First-principles data

According to HSE06 hybrid DFT, rhombohedral K2NiO6P2 (space group R-3m, No. 166) has a calculated least direct gap of 5.03 eV.
According to r²SCAN+U, Cs2NpI5Br (space group I4mm) has a mean Bader basin volume (Cs) of 43.6 Å³, a mean Bader basin volume (Np) of 20.8 Å³, a mean Bader basin volume (I) of 53.5 Å³ and a mean Bader basin volume (Br) of 45.0 Å³.
At the r2SCAN meta-GGA level, Hf3Cu4Sn2 (space group P-62m) shows a resistivity times mean free path along worst axis of 43.9 ×10⁻¹⁶ Ω m².
At the r2SCAN meta-GGA level, Ca3MgPt8 (space group R3m) shows a mean Bader charge (Ca) of 1.42 e, a mean Bader charge (Mg) of 1.61 e and a mean Bader charge (Pt) of -0.73 e.
At the r2SCAN meta-GGA level, orthorhombic CuGa2Y (space group Cmcm, No. 63) shows an electrons per atom (filled shells, Y 4d) of 2.2, a band centre from the Fermi level (filled shells, Y 4d) of -2.66 eV, an electrons per atom (filled shells, Cu 3d) of 9.7, a band centre from the Fermi level (filled shells, Cu 3d) of -3.60 eV, an electrons per atom (filled shells, Ga 4s) of 1.1 and a band centre from the Fermi level (filled shells, Ga 4s) of -6.86 eV.
At the r²SCAN+rVV10 level, trigonal La3P2 (space group P-3m1, No. 164) shows a plasma frequency of 1.77 eV, a rms Fermi velocity of 2.80 ×10⁵ m/s, a resistivity times mean free path of 48.2 ×10⁻¹⁶ Ω m², a lowest plasma frequency of 1.38 eV, a highest plasma frequency of 1.93 eV and a resistivity times mean free path along best axis of 41.6 ×10⁻¹⁶ Ω m².
According to r2SCAN meta-GGA, monoclinic BaIrO5Zn (space group C2/c, No. 15) has a mean Bader charge (Ba) of 1.64 e, a mean Bader charge (Zn) of 1.34 e, a mean Bader charge (Ir) of 2.31 e and a mean Bader charge (O) of -1.06 e.
According to r²SCAN+U, trigonal NiO6RuTe (space group P-31c, No. 163) has a states at Fermi level with spin-orbit coupling of 0.12 per eV per atom.
Experimentally, O2Si (amorphous) has an electronic permittivity of 2.25. Experimentally, O2Si (quartz (amethyst), P3121) has a size of the birefringence of 0.009 (single crystal). Experimentally, O2Si (quartz, P3121) has a refractive index of 1.544 (optical frequencies). According to r²SCAN shifted to the HSE06 gap, orthorhombic O2Si (space group Imma, No. 74) has a refractive index at long wavelengths of 1.35, an electronic permittivity of 1.83, a refractive index at 589 nm of 1.36, a birefringence at long wavelengths of 0.001, a birefringence at 589 nm of 0.001 and a Abbe number of 87.
According to r2SCAN meta-GGA, monoclinic Co2Ti5 (space group C2/c, No. 15) has a plasma frequency of 1.55 eV, a rms Fermi velocity of 1.74 ×10⁵ m/s, a resistivity times mean free path of 37.8 ×10⁻¹⁶ Ω m², a lowest plasma frequency of 1.17 eV, a highest plasma frequency of 1.84 eV and a resistivity times mean free path along best axis of 26.9 ×10⁻¹⁶ Ω m².
According to r²SCAN+rVV10, trigonal CdCl6Zr (space group P-31m, No. 162) has a volume of 27.5 Å³/atom.
At the r²SCAN+rVV10 level, tetragonal Ac2CaNTl (space group P4/mmm, No. 123) shows a mean Bader basin volume (Ca) of 15.6 Å³, a mean Bader basin volume (Ac) of 28.7 Å³, a mean Bader basin volume (Tl) of 50.1 Å³ and a mean Bader basin volume (N) of 17.9 Å³.